Computed values

Calculations on V_Pt-V_Al divacancy in trigonal Pt2Al3 (P-3m1) with RPBE + transition-state theory with r²SCAN vibrations (remark: the same calculation in r2SCAN missed its lab check on diffusion in compounds; a lower path may exist) yield a log₁₀(Dd / cm² s⁻¹) of the defect itself at 300 °C, perpendicular to the c axis of -13.4.
Calculations on the Al adatom on Lu-terminated C15 Al2Lu(100) (ideal cut, lowest-energy termination) with PBEsol + transition-state theory with r²SCAN vibrations (remark: the same calculation in r2SCAN missed its lab check on pure metals' adatoms; this ideal face wouldn't be stable in equilibrium) yield a log10 defect diff. coeff. (cm²/s) at 300 °C (faster of two orthogonal in-plane axes) of -9.1, a log₁₀ of the surface diffusion parameter δD_s (cm³/s) for mass transport on a stoichiometric crystal at 100 °C, along the higher-diffusivity of two orthogonal in-plane axes of -24.0, a log₁₀ of the surface diffusion parameter δD_s (cm³/s) for mass transport on a stoichiometric crystal at 300 °C, along the higher-diffusivity of two orthogonal in-plane axes of -18.8 and a log₁₀ of the surface diffusion parameter δD_s (cm³/s) for mass transport on a stoichiometric crystal at 400 °C, along the higher-diffusivity of two orthogonal in-plane axes of -17.4.
Calculations on Va_{Si} in orthorhombic rhodium silicide (Pnma) with RPBE + transition-state theory with r²SCAN vibrations (remark: the same calculation in r2SCAN missed its lab check on diffusion in compounds) yield a log10(D_defect,a / cm² s⁻¹) at 300 °C of -15.2.
With RPBE + transition-state theory with r²SCAN vibrations, we obtain for Va_{Si} in hexagonal palladium silicide (P-62m) (remark: the same calculation in r2SCAN missed its lab check on diffusion in compounds; the barrier is too low for transition-state theory; the vibrations may not be converged with the k-points; the crystal distorts easily, so it may depend on the cell; may be far off, as the crystal is nearly unstable) a log10 of the defect diffusion coefficient along the c axis in cm²/s at 300 °C of -3.2.
With RPBE + transition-state theory with r²SCAN vibrations, we obtain for complex of one Zr atom on an Al site and one Al vacancy in orthorhombic ZrAl (Cmcm) (remark: the same calculation in r2SCAN missed its lab check on diffusion in compounds; a lower path may exist) a base-10 logarithm of the b-axis defect diffusivity in cm²/s at 300 °C of -20.5.
Calculations on the Rh vacancy on the Al/Rh-terminated (110) surface of CsCl-type RhAl (ideal bulk-truncated surface) with r²SCAN + transition-state theory with r²SCAN vibrations (remark: this method missed its lab check on pure metals' adatoms) yield a log10 D_defect (cm²/s) at 300 °C, ⊥ [001] of -26.0, a log10 of the surface-layer thickness–diffusivity product for mass transport (δD, cm^3 s^-1), 100 °C, across [001], at exact stoichiometry of -60.7, a log10 of the surface-layer thickness–diffusivity product for mass transport (δD, cm^3 s^-1), 300 °C, across [001], at exact stoichiometry of -42.9 and a log10 of the surface-layer thickness–diffusivity product for mass transport (δD, cm^3 s^-1), 400 °C, across [001], at exact stoichiometry of -37.9.
Calculations on complex of one Ru atom on an Al site and one Al vacancy in tetragonal Ru2Al3 (I4/mmm) with PBEsol + transition-state theory with r²SCAN vibrations (remark: the same calculation in r2SCAN missed its lab check on diffusion in compounds; its lowest form is Ru vacancy plus 2 × Ru on Al's site; uses lower magnetic states in which it wasn't relaxed) yield a log₁₀(Dd / cm² s⁻¹) of the defect itself at 300 °C, perpendicular to the c axis of -12.5.
With PBEsol + transition-state theory with r²SCAN vibrations, we obtain for the Si vacancy on Pt-terminated I4/mmm Pt2Si(101) (unreconstructed surface, lowest-energy termination) (remark: the same calculation in r2SCAN missed its lab check on pure metals' adatoms; a lower path may exist; this ideal face wouldn't be stable in equilibrium) a log10 of the single-defect diffusivity in the [010] direction in cm² s⁻¹ at 300 °C of -19.8, a log10 [δ_sD_s (cm³/s)] along [010], 100 °C, stoichiometric compound of -62.3, a log10 [δ_sD_s (cm³/s)] along [010], 300 °C, stoichiometric compound of -43.2 and a log10 [δ_sD_s (cm³/s)] along [010], 400 °C, stoichiometric compound of -37.8.